Calculated properties

CuPt-ordered Ga₂AsSb [No. 160], Sn_Sb center, 1/7 substitution by PBEsol => density of states within about 0.4 eV of the Fermi level 0.126 states/eV per atom
Se2 Ti1, Sc_Ti center in a sheet, 25% Sc doping by GFN1-xTB (tight binding) => density of states within about 0.4 eV of the Fermi level 0.962 states/eV per atom